formula	space group	system	method	remark	result
amorphous SiO2 surface bearing 1.4 free OH groups per square nanometer	-	etch step (*O)3Si(OH) + H2O(g) → (*O)2Si(OH)2 + *OH (H2O breaking the Si-O back bond), four-coordinate Si site, Si-O = 1.62/1.63/1.65/1.66 Å in the initial state, 1.66 Å bond dissociates, 1.45 nm² periodic cell	HSE06-D3(BJ)//r²SCAN+rVV10	not checked against measurements; one patch of a glass that a learned potential made; one site of one small amorphous model; the surface is metastable, as it has a lower form	adsorption energy of the pre-reaction complex (negative if exothermic) -0.69 eV; product energy minus the sum of the isolated reactant energies -1.72 eV
amorphous 4:1:1 indium-gallium-zinc oxide	-	13 O atoms (those within 4 Å of the defect) at interstitial H (charge -1; as H on metal; nearest metals In at 1.8 Å, In at 3.1 Å, In at 3.4 Å, In at 3.5 Å and In at 3.5 Å)	DFT-r2SCAN	not checked against measurements; a learned potential made the glass; usually not the lowest form at this charge; without the cell's charged background, about 0.2 eV higher per unit of positive charge	average defect-induced change in the initial-state O 1s binding energy of the same atoms -0.08 eV
interstitial O near the interface of amorphous HfO2 on amorphous SiO2	-	1.3 Å into the amorphous HfO2 from interface 1, bonded to 3 Hf at charge +1, bonded to 1 Hf + 1 Si at charge -2, Fermi level at the VBM of amorphous HfO2, against O2 molecules	HISS	one site in one model; includes a wider rearrangement of the stack; not converged with the cell's size; its depth differs with its charge; not checked against measurements	formation energy for a defect charge of -1 4.11 eV; formation energy for a defect charge of -2 5.54 eV
molybdenite (MoS2)	P6_3/mmc, hexagonal	(Se_S + O_S) complex, 2H polytype, at the measured lattice, charge 0, C1 symmetry, local vibrational mode: the 4th highest of 4, mostly of atoms other than the defect's O, in a phonon gap	DFT-r2SCAN	its lab check passed, but had no case like this	harmonic frequency 252 cm^-1
bare amorphous Al2O3 substrate	-	Cl atom (bonded to Al) of intact adsorbed AlCl3, adsorbed at an areal density of 0.90/nm²	PBEsol ΔSCF on r²SCAN+rVV10 geometries	its lab check passed, but had no case like this; one small patch, and a learned potential made the glass; partly dissociated, with a bond stretched by over 18%; a bond of the surface opens	Cl 2p3/2 BE (vs. E_vac of the adsorbate-free surface, one-point calibration to experiment) 204.91 eV
amorphous ternary oxide containing indium and zinc in a mole ratio of 1 to 3	-	O atom (bonded to 2 In and 2 Zn; 2.59 Å from the defect) at an O vacancy with one H 2.2 Å away (charge -1; as H on metal; the missing O was bonded to 1 In and 3 Zn; the metals nearest to the vacant site are Zn at 1.6 Å, In at 1.9 Å, Zn at 2.1 Å, Zn at 2.2 Å and Zn at 3.2 Å)	DFT-r2SCAN	not checked against measurements; a learned potential made the glass; the structure isn't a minimum in HSE06; it may ionize in a larger cell; metals trap two of the electrons, and in HSE06 such forms are almost never as stable as charge +1; without the cell's charged background, about 0.2 eV higher per unit of positive charge; with the core hole its sign may differ	initial-state O 1s core-level binding energy shift relative to the O average in the defect-free film -0.10 eV; O 1s binding energy shift in the initial-state approximation, relative to the same atom without the defect -0.15 eV
diffusion of the interstitial O along the Σ5 (210)[001] symmetric tilt grain boundary in fluorite NiSi2	-	-	RPBE	not checked against measurements; some host atoms leave their sites in the lowest form	E_m along [001] 1.55 eV; E_m along [1-20] 1.55 eV; lowest activation energy for migration along the boundary minus that in the bulk 0.71 eV; migration barrier in the easiest direction minus the bulk's, plus the segregation energy -1.07 eV
gas-phase abstraction Co(EtCp)2 + CH3 → Co(cyclo[C(CHCH3)CHCHCHCH])(EtCp) + CH4	-	-	ωB97M-V//ωB97X-D3(BJ)	this method missed its lab check on transition metals' reaction enthalpies	298 K reaction enthalpy -76.8 kJ mol⁻¹; Gibbs free energy of reaction at 100 °C and 1 bar -78.9 kJ mol⁻¹; Gibbs free energy of reaction at 200 °C and 1 bar -78.6 kJ mol⁻¹; Gibbs free energy of reaction at 300 °C and 1 bar -78.1 kJ mol⁻¹; Gibbs free energy of reaction at 400 °C and 1 bar -77.4 kJ mol⁻¹
amorphous ternary oxide containing gallium and zinc in a mole ratio of 1 to 2	-	Zn atom (with a share of the trapped electrons; neighbours O at 1.97, 2.06 and 2.23 Å; nearest metal Ga at 2.57 Å; 3.48 Å from the defect) at an O vacancy holding one H (charge -1; as H on metal; the missing O was bonded to 1 Ga and 3 Zn; nearest metals Zn at 1.8 Å, Zn at 1.9 Å, Ga at 2.3 Å, Zn at 2.4 Å and Zn at 3.3 Å)	LAK on r²SCAN geometries	such values missed their lab check; a learned potential made the glass; metals trap two of the electrons, and in HSE06 such forms are almost never as stable as charge +1; includes a lasting rearrangement of the glass; the sign means little, as η is near 1	zinc-67 quadrupolar coupling C_Q 21.9 MHz; quadrupolar asymmetry 0.99
hexagonal GaN	P6_3mc, hexagonal	N-site Se at a c-type TSD, [0001] Burgers vector, [0001] line, energetically preferred core among those found, defect–defect distance along the line 10.4 Å	DFT-r2SCAN	this method missed its lab check in Si	binding energy to the dislocation (positive = attractive) at a Fermi level 1.02 eV above the VBM 2.17 eV; binding energy to the dislocation (positive = attractive) at a Fermi level 2.25 eV above the VBM 2.68 eV
bare monoclinic ZrO2(-111)	-	surface Zr atom (bonded to 6 O, and to F of the adsorbate; 1.1 Å below the adsorbate-free surface's top heavy atom) beside intact adsorbed XeF2, coverage 0.75 per nm²	r²SCAN ΔSCF on r²SCAN+rVV10 geometries	its lab check passed, but had no case like this; its calibration, in a metal, may not carry over; at best metastable, as a reacted form is lower; less sure for a transition metal in a compound	Zr 3d5/2 BE (vs. E_vac of the adsorbate-free surface, one-point calibration to experiment) 187.04 eV
2×1-reconstructed clean Ge(001)	-	reaction SbH3(g) → SbH2* + H* (dissociative adsorption) at the two atoms of one dimer (bare Ge and bare Ge), periodic surface cell, 2.56 nm²	RPBE//r²SCAN+rVV10	not checked against measurements	precursor-state adsorption energy before reaction (negative = bound) -0.19 eV; reaction energy with the separated reactants as the zero of energy, to the product -1.16 eV